Rh$_3$Pt$_4$ (space group Immm), at 4 GPa by SevenNet-l3i5 (machine-learned potential) => mean atomic volume 14.9 Å³/atom
W$_2$MoSiC$_4$ (space group P3m1), P3m1 order with 20% unlike pairs by optB88-vdW => DOS within ~0.4 eV of E$_F$ 0.525 states/eV per atom
NiGe (space group F$\bar{4}$3m) by SCAN => DOS within ~0.2 eV of E$_F$ 0.506 states/eV per atom, mean magnitude of the group velocity on the Fermi surface 8.150 10⁵ m/s
CoSn$_2$Si$_2$ (space group C2/m) by r2SCAN => density ρ 6.314 g cm⁻³, average distance from each atom to its closest neighbor 2.427 angstrom, unit cell dimension a 11.49 angstrom, cell length b 3.634 angstrom, lattice constant c 9.704 angstrom, β (conventional cell) 113.8 deg
Hf2W2C3 (space group C2/m) by r2SCAN => DOS within ~0.2 eV of E$_F$ 0.382 states/eV per atom
Nb$_4$Ga$_4$BiSb$_3$ (space group I4mm) by r2SCAN => heat of formation -0.25 eV per atom
IrAl$_8$ (space group I4/mmm) by PET-OMat-S (machine-learned potential) => mean atomic volume 15.6 Å³/atom
LuAl2Ga6 (space group P6/mmm) by SevenNet-0 (machine-learned potential) => Voigt–Reuss–Hill shear modulus 4.43 GPa, E$_{Hill}$ 12.99 GPa, elastic stiffness c11 73.67 GPa, elastic stiffness c12 71.89 GPa, elastic stiffness c13 50.80 GPa, elastic stiffness c33 76.92 GPa
InGaAl6Sb8 (space group Cm) by optPBE-vdW => electron band mass 0.09 m_0
TlAlO$_2$ (space group Ima2) by HSE06+BSE => refractive index n at 589 nm with electron-hole interaction 2.495
In3GaTe4, sheet, +0.75% uniaxial strain along a shortest lattice vector by r2SCAN => hole effective mass m$_h$* harmonically averaged over directions 3.329 m_0, elastic strain energy 0.307 meV per atom, σ$_{2D}$ (uniaxial, tensile positive) 0.351 N/m
Gd$_2$OS$_2$ (space group P2$_1$/c) by PBE+U => calculated band gap on the k-point mesh, which may exceed the true gap (0 if below 0.1 eV) 2.50 eV